{"compound": "hexagonal chromium nitride Cr₅N₆", "space_group": "P6₃/mcm", "system": "silicon in an interstitial position", "method": "r2SCAN meta-GGA", "volume that one added Si atom takes up [Å³]": 13.4, "change of the cell's net moment with one Si atom added [μB]": 4}
{"compound": "monoclinic barium lanthanum iron oxide Ba₆La₂Fe₄O₁₅", "space_group": "Cc", "system": "silicon in an interstitial position", "method": "r2SCAN+U", "remark": "with one Fe atom pushed out of its site", "volume that one added Si atom takes up [Å³]": 25.5}